Computed values

Q: What does r2SCAN+U give for CuNiAuO4 in Imma?
A: The mean Bader effective charge Q_B of Cu is 0.95 e, the mean Bader effective charge Q_B of Ni is 1.34 e, the mean Bader effective charge Q_B of Au is 1.53 e and the mean Bader effective charge Q_B of O is -0.95 e.

Q: What does r²SCAN give for Sr₅Pd₆P₆ in Pmma?
A: The mean Bader effective charge Q_B of Sr is 1.43 e, the mean Bader effective charge Q_B of Pd is -0.44 e and the mean Bader effective charge Q_B of P is -0.75 e.

Q: What does r²SCAN give for PbCd₂ZnF₈ in P2/m?
A: The mean Bader effective charge Q_B of Pb is 1.63 e, the mean Bader effective charge Q_B of Cd is 1.51 e, the mean Bader effective charge Q_B of Zn is 1.53 e and the mean Bader effective charge Q_B of F is -0.77 e.

Q: What does r2SCAN+rVV10 give for Al₇Se₁₀ in R32?
A: The mean Bader effective charge Q_B of Al is 2.17 e and the mean Bader effective charge Q_B of Se is -1.48 e.

Q: What does r²SCAN give for SrRh₂SiAs in I4mm?
A: The mean Bader effective charge Q_B of Sr is 1.40 e, the mean Bader effective charge Q_B of Rh is -0.69 e, the mean Bader effective charge Q_B of Si is 0.50 e and the mean Bader effective charge Q_B of As is -0.52 e.

Q: What does r2SCAN+rVV10 give for BiGeTe3 in P21/m?
A: The mean Bader effective charge Q_B of Bi is 0.73 e, the mean Bader effective charge Q_B of Ge is 0.41 e and the mean Bader effective charge Q_B of Te is -0.38 e.

Q: What does r²SCAN give for HfZrPd₂Cu₂Al₂ in P-4m2?
A: The mean Bader effective charge Q_B of Hf is 1.64 e, the mean Bader effective charge Q_B of Zr is 1.59 e, the mean Bader effective charge Q_B of Pd is -1.83 e, the mean Bader effective charge Q_B of Cu is -0.84 e and the mean Bader effective charge Q_B of Al is 1.05 e.

Task: estimate the r²SCAN result for CaAu₄Zn₂ in I4/mmm.
Answer: mean Bader effective charge Q_B of Ca 1.46 e, mean Bader effective charge Q_B of Au -0.62 e and mean Bader effective charge Q_B of Zn 0.52 e

Q: What does r2SCAN+rVV10 give for Ca5Au2Sb5 in C2/m?
A: The mean Bader effective charge Q_B of Ca is 1.42 e, the mean Bader effective charge Q_B of Au is -0.97 e and the mean Bader effective charge Q_B of Sb is -1.03 e.

Task: estimate the r2SCAN+U result for Ca₃LaMn₄O₁₂ in Pm.
Answer: mean Bader effective charge Q_B of Ca 1.61 e, mean Bader effective charge Q_B of La 2.15 e, mean Bader effective charge Q_B of Mn 1.96 e and mean Bader effective charge Q_B of O -1.24 e

Task: estimate the r²SCAN result for KAgS2O7 in P-1.
Answer: mean Bader effective charge Q_B of K 0.91 e, mean Bader effective charge Q_B of Ag 0.79 e, mean Bader effective charge Q_B of S 3.97 e and mean Bader effective charge Q_B of O -1.38 e

Q: What does r²SCAN give for Zr₃C₂ in C2/m?
A: The mean Bader effective charge Q_B of Zr is 1.48 e and the mean Bader effective charge Q_B of C is -2.22 e.

Task: estimate the r²SCAN result for ScIn₂ in Pnma.
Answer: mean Bader effective charge Q_B of Sc 1.37 e and mean Bader effective charge Q_B of In -0.68 e

Q: What does r2SCAN+rVV10 give for C₃H₁₈N₃Na₃O₉S₃ in R-3?
A: The mean Bader effective charge Q_B of Na is 0.89 e, the mean Bader effective charge Q_B of C is 0.87 e, the mean Bader effective charge Q_B of O is -1.26 e, the mean Bader effective charge Q_B of N is -1.30 e, the mean Bader effective charge Q_B of H is 0.60 e and the mean Bader effective charge Q_B of S is -0.30 e.

Q: What does r²SCAN give for YMn₄Si₂ in Cmmm?
A: The mean Bader effective charge Q_B of Y is 1.68 e, the mean Bader effective charge Q_B of Mn is 0.11 e and the mean Bader effective charge Q_B of Si is -1.05 e.

Q: What does r²SCAN give for Sr₄Cu₂Au₅ in P2/m?
A: The mean Bader effective charge Q_B of Sr is 1.41 e, the mean Bader effective charge Q_B of Cu is -0.42 e and the mean Bader effective charge Q_B of Au is -0.96 e.